DFT results

Formula  Symmetry  Case  Theory  Remark  Result
zinc-blende gallium monoarsenide  -  Cu(Ga), net spin 1 μB at charge -1 and 0 μB at charge -2  HISS  such values missed their lab check  structural relaxation energy of the q = -1 state from the atomic positions of the q = -2 state 0.11 eV; Huang–Rhys factor in charge state -1, starting from the geometry of charge state -2 7.2; energy of the effective phonon mode at charge -1, 1D configuration coordinate for the -1/-2 transition 15 meV; structural relaxation energy of the q = -2 state from the atomic positions of the q = -1 state 0.12 eV; Huang–Rhys factor in charge state -2, starting from the geometry of charge state -1 7.5; energy of the effective phonon mode at charge -2, 1D configuration coordinate for the -1/-2 transition 15 meV
gas-phase dissociative electron attachment e⁻ + CrO2(OH)(OtBu) → CrO(OH)(OtBu) + O⁻  -  -  ωB97M-V//ωB97X-D3(BJ)  not checked against measurements; the double hybrid and the other functionals disagree  thermochemical threshold at 0 K 2.46 eV
gas-phase reaction of Co(CO)3 with Cl2 giving the oxidative-addition product CoCl2(CO)3  -  -  ωB97M-V//ωB97X-D3(BJ)  this method missed its lab check on transition metals' reaction enthalpies; the path may end in a higher isomer of the product  enthalpy of reaction at 298 K -299.4 kJ/mol; reaction free energy ΔG at 100 °C and 1 bar -248.8 kJ/mol; reaction free energy ΔG at 200 °C and 1 bar -234.7 kJ/mol; reaction free energy ΔG at 300 °C and 1 bar -220.7 kJ/mol; reaction free energy ΔG at 400 °C and 1 bar -206.8 kJ/mol
amorphous In-Zn mixed oxide with a molar In-to-Zn ratio of 2:1  -  O atom (bonded to 3 In and 1 Zn; to 2 In and 1 Zn without the defect; 3.35 Å from the defect) at interstitial H (charge -1; as a hydroxyl; nearest metals Zn at 2.3 Å, In at 2.5 Å, In at 2.7 Å, In at 2.8 Å and In at 2.9 Å)  HSE06 on r2SCAN geometries  such values missed their lab check; a learned potential made the glass; it may ionize in a larger cell; metals trap two of the electrons, and in HSE06 such forms are almost never as stable as charge +1  NQCC C_Q for ¹⁷O -1.11 MHz
clean molybdenum (110) surface  -  ordered monolayer of the thiol C11H25NS (R-SH → RS* + ½ H2, R = 11-aminoundecyl), 4.09 molecules per nm², 2 per cell  rev-vdW-DF2  this kind of calculation missed its lab check; such changes were mostly too negative  WF shift vs. uncoated substrate -2.45 eV
amorphous 5:1:3 indium-gallium-zinc oxide  -  Ga atom (bonded to 4 O; 2.38 Å from the defect) at interstitial H (charge +1; as a hydroxyl; nearest metals Zn at 2.4 Å, Ga at 2.4 Å, In at 2.4 Å, In at 2.5 Å and Zn at 2.6 Å)  r2SCAN  not checked against measurements; a learned potential made the glass; without the cell's charged background, about 0.2 eV higher per unit of positive charge; with the core hole its sign may differ  initial-state Ga 1s core-level binding energy shift relative to the Ga average in the defect-free film -0.21 eV; initial-state Ga 1s core-level shift (CLS) from the same atom's binding energy in the pristine structure 0.21 eV
Cu3Sn(100) surface  Pmmn  D0a structure, axes b < c < a, 16.4 Å slab, with a stepped cut in a cell of 4.28 × 9.56 Å  r2SCAN  -  WF 4.47 eV
Ru2Al3  I4/mmm  bound S–vacancy pair, with the vacancy on the Ru site,, S next to 4 Ru and 5 Al, one Al atom moved from its own site to a site of Ru  r2SCAN  not checked against measurements  interstitial S–vacancy binding energy without zero-point correction (positive = attractive) 3.28 eV; vacancy trapping energy of interstitial sulfur with zero-point correction (positive when trapping is favorable) 3.30 eV
O interstitial in amorphous In-Ga-Zn-O (In:Ga:Zn = 2:1:1)  -  charge -2, as an oxide ion, with O bonded to Zn at 1.93 Å, Ga at 2.03 Å, In at 2.29 Å, In at 2.41 Å  r2SCAN  a learned potential made the glass  highest harmonic LVM wavenumber of the defect in a rigid host 506 1/cm; Bader charge on that O atom -1.29 e
SiO2/Si(001)  -  Si dangling bond (backed by three Si, a centre of the Pb family) with added H near the interface, 1.0 Å into the Si from interface 1  HSE06  one site in one model; a lower structure may be missing; this method missed its lab check  energy of passivation with H2 molecules as the source or sink of atoms (EF midway between the Si VBM and CBM, negative if exothermic) -1.23 eV
cobalt cluster (n = 3) on a bare AlN(10-10) substrate  -  unreacted with the surface  rev-vdW-DF2  the same calculation in r2SCAN+rVV10 missed its lab check  energy of the non-flat (heaped or upright) geometry referenced to the flat-lying geometry 1.46 eV
bilayer of SnSSe (Se-Sn-S from the bottom) on SnSSe (S-Sn-Se from the bottom) in AbC BcA stacking  -  sites lettered from the bottom, anions in capitals  rev-vdW-DF2  not checked against measurements  interlayer C-mode frequency (rigid-layer approximation) 13.8 1/cm; layer-breathing phonon frequency with the layers treated as rigid 27.9 1/cm